Computed values

| Crystal | Space group | Case | Theory | Result |
|---|---|---|---|---|
| InKO2 | P6_3/mmc, #194 | +2% biaxial strain in the (11-20) plane | DSH | calculated minimum vertical band gap 5.044 eV |
| Ag2RhTi | I4/mmm, #139 | at 1.5 GPa | DFT-HSE06 | cell volume per atom 15.5 Å³ per atom |
| Hf2SnC MAX phase | P63/mmc | - | DFT-HSE06 | density of electronic states g(E) within roughly 0.2 eV on either side of the Fermi level 0.285 states/eV per atom |
| Sr2SeH2 | I4/mmm | - | DFT-PBEsol | cell volume per atom 19.5 Å³ per atom |
| WRuIr2 | I-4m2 | - | DFT-PBEsol | density of electronic states g(E) within roughly 0.2 eV on either side of the Fermi level 0.728 states/eV per atom; average electron speed at the Fermi level 4.850 10⁵ m/s; Voigt–Reuss–Hill shear modulus 217.5 GPa; VRH Young's modulus 545.0 GPa; C11 572.9 GPa; C12 273.5 GPa |
| Al4Rh | R-3m, #166 | - | DFT-PBEsol | calculated Eg 0.00 eV |
| Cu4AgTi | F-43m, #216 | +1.5% shear strain between [001] and [110] | DFT-r2SCAN | calculated Eg 0.00 eV |
| La2Br4ICl | Amm2 | - | r2SCAN+D4 | cell volume per atom 32.4 Å³ per atom |